According to rev-vdW-DF2, ordered Hf₀.₈Zr₀.₂Se₂ [C2/m, monoclinic] has an energy of formation of -1.35 eV per atom.
According to PBEsol, NbV₄Si₃ [I4/mcm, tetragonal] has an energy of formation of -0.57 eV per atom.
According to SevenNet-l3i5 (machine-learned potential), SiGeN₂O [P2₁, monoclinic] has an energy of formation of -1.11 eV per atom.
According to LDA, LaSc₇ [P-6m2, hexagonal] (remark: doubtful: it includes the strain energy of another functional's geometry) has an energy of formation of 0.08 eV per atom.
According to AM05, In3GaSc2N6 [Cm] has an energy of formation of -0.73 eV per atom.
At the LDA level, BaSnO₂ [P2₁/c, monoclinic] (remark: doubtful: it includes the strain energy of another functional's geometry) shows an energy of formation of -2.28 eV per atom.
As measured, HfSi (Pnma) has a formation enthalpy of -142 kJ/mol (298 K). At the PBE level, FeB-type hafnium monosilicide [Pnma, orthorhombic] (remark: doubtful: it includes the strain energy of another functional's geometry) shows an energy of formation of -0.81 eV per atom.
According to PET-OMat-S (machine-learned potential), VMoN₂ [P-3m1, trigonal] has an energy of formation of -0.81 eV per atom.
At the PET-OMat-S (machine-learned potential) level, Ag₂Ni₃Sn₂ [C2/m, monoclinic] shows an energy of formation of 0.04 eV per atom.
According to PBEsol, strontium hydride bromide [P4/nmm, tetragonal] has an energy of formation of -1.52 eV per atom.
At the PBE+D3(BJ) level, a 2D sheet of ordered W₀.₅Mo₀.₅S₁.₅Se₀.₅ [Cm, monoclinic] (number of layers: 1) shows an energy of formation of -0.79 eV per atom.
At the vdW-DF2 level, MgSnSSe [R3m] (remark: doubtful: it includes the strain energy of another functional's geometry) shows an energy of formation of -0.89 eV per atom.
At the PET-OMAD-S (machine-learned potential) level, Cd3S2Se [P-3m1] shows an energy of formation of -0.51 eV per atom.
At the SevenNet-l3i5 (machine-learned potential) level, MgGe₃O₄ [P2₁/m, monoclinic] shows an energy of formation of -1.41 eV per atom.
At the AM05 level, Cu3AgBr4 [P-43m] shows an energy of formation of -0.23 eV per atom.
At the PBE level, h-zirconium ruthenium phosphide [P-62m, hexagonal] shows an energy of formation of -1.13 eV per atom.